Computed values

We ran DFT (r2SCAN) on NPtTi3 (I4/mcm) and found that its plasma energy ħω_p is 2.48 eV, its Fermi velocity v_F (rms) is 2.73 ×10⁵ m/s, its product of electrical resistivity ρ and carrier mean free path λ is 24.9 ×10⁻¹⁶ Ω m², its minimum plasma frequency is 1.88 eV, its Drude plasma energy (maximum over directions) is 3.38 eV and its product of bulk resistivity and mean free path (ρ_0λ) along the optimal axis is 16.1 ×10⁻¹⁶ Ω m².
When SeY2 (P-3m1) is calculated with r2SCAN+rVV10, the plasma energy ħω_p is 1.56 eV, the Fermi velocity v_F (rms) is 2.10 ×10⁵ m/s, the product of electrical resistivity ρ and carrier mean free path λ is 43.9 ×10⁻¹⁶ Ω m², the minimum plasma frequency is 1.30 eV, the Drude plasma energy (maximum over directions) is 1.68 eV and the product of bulk resistivity and mean free path (ρ_0λ) along the optimal axis is 37.7 ×10⁻¹⁶ Ω m².
When Mn3Pd2Pt3 (Cmmm) is calculated with DFT (r2SCAN), the plasma energy ħω_p is 4.29 eV, the Fermi velocity v_F (rms) is 4.68 ×10⁵ m/s, the product of electrical resistivity ρ and carrier mean free path λ is 14.6 ×10⁻¹⁶ Ω m², the minimum plasma frequency is 3.99 eV, the Drude plasma energy (maximum over directions) is 4.70 eV and the product of bulk resistivity and mean free path (ρ_0λ) along the optimal axis is 12.4 ×10⁻¹⁶ Ω m².
We ran DFT (r2SCAN) on Al9Co2La (I41/amd) and found that its plasma energy ħω_p is 2.28 eV, its Fermi velocity v_F (rms) is 2.52 ×10⁵ m/s, its product of electrical resistivity ρ and carrier mean free path λ is 26.9 ×10⁻¹⁶ Ω m², its minimum plasma frequency is 1.67 eV, its Drude plasma energy (maximum over directions) is 3.15 eV and its product of bulk resistivity and mean free path (ρ_0λ) along the optimal axis is 15.2 ×10⁻¹⁶ Ω m².
We ran DFT (r2SCAN) on V5Mn (Cmmm) and found that its plasma energy ħω_p is 4.61 eV, its Fermi velocity v_F (rms) is 3.25 ×10⁵ m/s, its product of electrical resistivity ρ and carrier mean free path λ is 8.12 ×10⁻¹⁶ Ω m², its minimum plasma frequency is 3.06 eV, its Drude plasma energy (maximum over directions) is 6.02 eV and its product of bulk resistivity and mean free path (ρ_0λ) along the optimal axis is 4.71 ×10⁻¹⁶ Ω m².
When AlCuHfNi (P-6m2) is calculated with DFT (r2SCAN), the plasma energy ħω_p is 3.49 eV, the Fermi velocity v_F (rms) is 3.25 ×10⁵ m/s, the product of electrical resistivity ρ and carrier mean free path λ is 15.0 ×10⁻¹⁶ Ω m², the minimum plasma frequency is 2.03 eV, the Drude plasma energy (maximum over directions) is 4.03 eV and the product of bulk resistivity and mean free path (ρ_0λ) along the optimal axis is 12.0 ×10⁻¹⁶ Ω m².
When AuCu2Zr2 (P4/mbm) is calculated with DFT (r2SCAN), the plasma energy ħω_p is 3.55 eV, the Fermi velocity v_F (rms) is 3.00 ×10⁵ m/s, the product of electrical resistivity ρ and carrier mean free path λ is 12.3 ×10⁻¹⁶ Ω m², the minimum plasma frequency is 2.54 eV, the Drude plasma energy (maximum over directions) is 4.99 eV and the product of bulk resistivity and mean free path (ρ_0λ) along the optimal axis is 6.42 ×10⁻¹⁶ Ω m².
We ran DFT (r2SCAN) on Sc6As3PS2 (C2/m) and found that its plasma energy ħω_p is 4.21 eV, its Fermi velocity v_F (rms) is 6.83 ×10⁵ m/s, its product of electrical resistivity ρ and carrier mean free path λ is 19.5 ×10⁻¹⁶ Ω m², its minimum plasma frequency is 4.15 eV, its Drude plasma energy (maximum over directions) is 4.25 eV and its product of bulk resistivity and mean free path (ρ_0λ) along the optimal axis is 18.8 ×10⁻¹⁶ Ω m².
We ran DFT (r2SCAN) on C2GaSc4Si (P-6m2) and found that its plasma energy ħω_p is 4.41 eV, its Fermi velocity v_F (rms) is 6.55 ×10⁵ m/s, its product of electrical resistivity ρ and carrier mean free path λ is 21.4 ×10⁻¹⁶ Ω m², its minimum plasma frequency is 0.33 eV, its Drude plasma energy (maximum over directions) is 5.40 eV and its product of bulk resistivity and mean free path (ρ_0λ) along the optimal axis is 14.3 ×10⁻¹⁶ Ω m².
When hexagonal GaMnPt (P63/mmc) is calculated with DFT (r2SCAN), the plasma energy ħω_p is 6.64 eV, the Fermi velocity v_F (rms) is 9.22 ×10⁵ m/s, the product of electrical resistivity ρ and carrier mean free path λ is 10.7 ×10⁻¹⁶ Ω m², the minimum plasma frequency is 6.54 eV, the Drude plasma energy (maximum over directions) is 6.84 eV and the product of bulk resistivity and mean free path (ρ_0λ) along the optimal axis is 9.67 ×10⁻¹⁶ Ω m².
When Ag2Y (Imma) is calculated with DFT (r2SCAN), the plasma energy ħω_p is 4.21 eV, the Fermi velocity v_F (rms) is 4.78 ×10⁵ m/s, the product of electrical resistivity ρ and carrier mean free path λ is 14.8 ×10⁻¹⁶ Ω m², the minimum plasma frequency is 3.40 eV, the Drude plasma energy (maximum over directions) is 5.24 eV and the product of bulk resistivity and mean free path (ρ_0λ) along the optimal axis is 10.1 ×10⁻¹⁶ Ω m².
When GeHfRu4Zn2 (P4/mmm) is calculated with DFT (r2SCAN), the plasma energy ħω_p is 4.70 eV, the Fermi velocity v_F (rms) is 4.12 ×10⁵ m/s, the product of electrical resistivity ρ and carrier mean free path λ is 9.82 ×10⁻¹⁶ Ω m², the minimum plasma frequency is 4.31 eV, the Drude plasma energy (maximum over directions) is 4.89 eV and the product of bulk resistivity and mean free path (ρ_0λ) along the optimal axis is 9.23 ×10⁻¹⁶ Ω m².
When SbZr2 (C2/m) is calculated with DFT (r2SCAN), the plasma energy ħω_p is 3.70 eV, the Fermi velocity v_F (rms) is 4.86 ×10⁵ m/s, the product of electrical resistivity ρ and carrier mean free path λ is 19.2 ×10⁻¹⁶ Ω m², the minimum plasma frequency is 2.15 eV, the Drude plasma energy (maximum over directions) is 4.32 eV and the product of bulk resistivity and mean free path (ρ_0λ) along the optimal axis is 14.6 ×10⁻¹⁶ Ω m².
We ran DFT (r2SCAN) on L12 NdPt3 and found that its plasma energy ħω_p is 4.91 eV, its Fermi velocity v_F (rms) is 5.09 ×10⁵ m/s and its product of electrical resistivity ρ and carrier mean free path λ is 12.2 ×10⁻¹⁶ Ω m².
We ran DFT (r2SCAN) on CrLi2Se4Ti (P2/m) and found that its plasma energy ħω_p is 1.42 eV, its Fermi velocity v_F (rms) is 2.26 ×10⁵ m/s, its product of electrical resistivity ρ and carrier mean free path λ is 60.9 ×10⁻¹⁶ Ω m², its minimum plasma frequency is 0.44 eV, its Drude plasma energy (maximum over directions) is 1.84 eV and its product of bulk resistivity and mean free path (ρ_0λ) along the optimal axis is 41.2 ×10⁻¹⁶ Ω m².
When AgMg3Y4 (P4/mmm) is calculated with DFT (r2SCAN), the plasma energy ħω_p is 3.30 eV, the Fermi velocity v_F (rms) is 3.85 ×10⁵ m/s, the product of electrical resistivity ρ and carrier mean free path λ is 18.6 ×10⁻¹⁶ Ω m², the minimum plasma frequency is 3.29 eV, the Drude plasma energy (maximum over directions) is 3.30 eV and the product of bulk resistivity and mean free path (ρ_0λ) along the optimal axis is 18.5 ×10⁻¹⁶ Ω m².